First-principles data

We ran PBEsol on the neutral Ba vacancy in Ba₂Mg (No. 140) (cell size N_atoms = 24) and found that its mean outward shift of the defect site's first shell of neighbours is -0.045 Å and its largest shift of a host atom is 0.457 Å.

When beta-brass (CuZn) (Pm-3m) is calculated with PBEsol, the formation energy is -0.10 eV per atom. As measured, it has a formation enthalpy of -23.45 kJ/mol (β′, 298 K).

When a neutral C-on-Si antisite in SiC (I-4m2) (under +1% of biaxial strain in the (001) plane, 32-atom cell, Si-rich) is calculated with PBEsol, the formation energy is 4.12 eV.

We ran PET-OMAD-S (machine-learned potential) on NTaZr (No. 129) and found that its formation energy is -0.93 eV per atom.